crystal  symmetry  system  method  result
intermetallic HfW2Fe9  R-3m, #166  -  r2SCAN  electronic density of states near the Fermi level (within about 0.4 eV) 0.666 states/eV per atom; spin polarisation of the electronic states near the Fermi level 7.59 %; largest single-site spin moment (m_max) 2.577 μ_B
intermetallic Pd8Cu  I4/mmm, #139  (110) facet, 17.3 Å thick  HSE06  electronic density of states near the Fermi level (within about 0.2 eV) 0.867 states/eV per atom